Calculated properties

formula	symmetry	case	method	result
BaLaCuSe$_3$	#62	-	r2SCAN+rVV10	calculated energy gap 1.4 eV
B2 RhBe	-	(310) surface plane	r2SCAN meta-GGA	surface formation energy 2.5 J m-2
CuGa$_5$S$_8$	#111	-	r2SCAN meta-GGA	κ$_{ph}$,a (300 K, r2SCAN BTE) 10.58 W/m-K; component of the lattice thermal conductivity tensor along b at 300 K (DFT-r2SCAN, BTE) 10.58 W/m-K; lattice thermal conductivity κ$_L$ in the c direction at 300 K from the phonon BTE with the r2SCAN functional 7.35 W/m-K; mean free path above which phonons carry half of the heat at 300 K (Boltzmann transport, r²SCAN) 139.3 nm; mean κ$_{lat}$ at 300 K with no phonon–isotope scattering (r2SCAN phonon BTE) 9.63 W/m-K; Γ$_{4ph}$/Γ$_{total}$ of heat-carrying phonons at 300 K (r2SCAN, BTE) 9.6 %
stannite Cu$_2$ZnSiTe$_4$	#121	-	Boltzmann equation in r2SCAN	ratio of κ$_L$ in the most conductive direction to that in the least conductive at 300 K (Boltzmann transport, r²SCAN) 1.26; lowest principal lattice thermal conductivity at 300 K from the phonon Boltzmann equation with r2SCAN force constants 7.30 W/m-K; mean relative phonon linewidth at 300 K (r2SCAN) 1.0 %; κ$_l$,avg (300 K, phonon BTE, r2SCAN) 8.56 W/m-K
In$_2$AlP$_3$	#44	(100) surface plane	r2SCAN meta-GGA	surface formation energy 0.8 J m-2
ordered ScMg$_{0.5}$Zn$_{1.5}$	#164	-	linear response in r2SCAN	electron-phonon coupling constant 0.33
LiSbTe$_2$	#166	-	r2SCAN+rVV10	cell volume per atom 28 Å³/atom
Ho2O2(CN2)	P-3m1	-	rev-vdW-DF2	E$_{form}$ -2.3 eV per atom
InAl$_2$N$_3$	#36	-	at 0 K, r2SCAN	maximum r$_{ij}$^S 2.13 pm/V; maximum clamped n³r/ε (ε along the applied field) 2.28 pm/V; clamped n³r along the optimal direction 25.2 pm/V
La$_3$InO$_6$	#36	-	r2SCAN meta-GGA	E$_{form}$ -3.2 eV per atom
Ca$_2$SiSe$_4$	#62	temperature: 300	DFT (PBEsol)	PBEsol phonon thermal conductivity in the c direction at 300 K from the Boltzmann transport equation 2.33 W/m-K
MgBeSi$_2$As$_4$	#82	-	r2SCANh, of the electrons alone, at long wavelengths	birefringence δ 0.056; refractive index (RI) 2.978